AlN, Ga at the Al position paired with a N vacancy, charge +2, spin 1/2, about Cs symmetry, nucleus: N with 4 Al at 1.84 to 1.92 Å, 3.71 Å from the atom with the most spin, mean of 2 alike
functional: HSE06
isotropic part of the nitrogen-14 hyperfine tensor: 4.82 MHz
nitrogen-14 anisotropic hyperfine parameter (A∥ − a)/2: 1.58 MHz
quadrupolar coupling constant C_Q for nitrogen-14: 0.45 MHz
EFG asymmetry (V_xx − V_yy)/V_zz: 0.24
Voronoi spin population of the atom: 0.029 electrons
site-projected net spin of s character (PAW sphere): 0.002 electrons